First-principles data

transition-state theory on ωB97M-V//r²SCAN+rVV10 run on a-HfO₂ (6.7 OH/nm²), tetrakis(dimethylamido)hafnium adsorbed on a full inhibitor layer of 3-hexyne (bound by hexyne + H* → C6H11*; 2.5 per nm²), A = 1.19 nm², P = 10 Pa (remark: not checked against measurements; one patch of a glass that a learned potential made; with estimated vibrations) finished: common logarithm of the fraction of sites occupied by the intact molecule at equilibrium at 250 °C, disregarding reactions = -7.8
transition-state theory on rev-vdW-DF2//r²SCAN+rVV10 run on bare W(110) surface, HfI4 adsorbed on a full inhibitor layer of butanal (bound by butanal → C4H7O* + ½ H2; 4.0 per nm²), less one molecule per cell,, A = 1.48 nm², P = 10 Pa (remark: not checked against measurements; with estimated vibrations) finished: common logarithm of the fraction of sites occupied by the intact molecule at equilibrium at 250 °C, disregarding reactions = -0.4